Simulation summary

[PBEsol] HfNb2Se6, Ta substituting for Nb in a sheet, 1 in 6 (remark: doubtful: the cells may differ in a second way, such as a distortion that only some of them made, so their differences needn't come from the stated change): substitution energy = -0.07 eV
[PBEsol] Ga2VZn (I-4m2, no. 119): elastic constant C13 = 64.01 GPa, elastic constant C33 = 225.0 GPa, elastic constant C44 = 80.47 GPa, Poisson's ratio (Hill average) = 0.243, longitudinal speed of sound in a polycrystal = 5.579 km/s, transverse speed of sound in a polycrystal = 3.249 km/s
[HSE06] As4BeCdGe2 (I-4, no. 82), Al_{Cd} defect, 1 out of 5: computed widest gap near the Fermi level = 0.985 eV, computed gap between filled and empty levels = 0.000 eV
[vdW-DF-C09] C2N3Ti3Zr2 (C2/m, no. 12): density of states within about 0.4 eV of the Fermi level = 0.325 states/eV per atom
[SevenNet-0 (machine-learned potential)] Mo4Pd3Pt5 (C2, no. 5): energy of formation = -0.35 eV/atom
[PET-MAD-S 1.6 (machine-learned potential)] AuCuPd2Sn4 (P-3m1, no. 164) (remark: without LO-TO splitting): top optical phonon = 217 cm-1
[LDA] wurtz-stannite Cu2HgS4Si, Zr_{Hg} defect, 1 out of 4: computed widest gap near the Fermi level = 0.425 eV, computed gap between filled and empty levels = 0.425 eV
[HISS] CrLiSe2(11-20) surface (R-3m, no. 166), 11.0 Å thin film: electron affinity = 4.75 eV
[mBEEF] BaRu2O6 (Pbam), (100) surface, 9.0 Å film: density of states within about 0.2 eV of the Fermi level = 0.486 states/eV per atom
[r²SCAN+rVV10] PtRu(1 1 0) surface (P4/mmm, no. 123), 9.5 Å thin film (remark: doubtful: it includes the strain energy of another functional's geometry): surface energy = 2.97 J/m2
[PBEsol] AlGaMgSe3Te (P1, no. 1), Ga_{Al}^{×} defect, 35-atom supercell, referenced to the pure elements: defect formation energy = 0.54 eV
[r2SCAN] Ti2GeWC4 (Cm): lattice constant a = 5.686 Å, lattice constant b = 3.283 Å, lattice constant c = 10.94 Å, density = 6.510 g/cm³, mean distance to the nearest neighbour = 2.007 Å, mean distance from Ge to its 4 nearest neighbours = 2.004 Å